According to r²SCAN, the (001) surface of SrMo5O8 (P21/c) has a surface energy of 1.1 J/m2.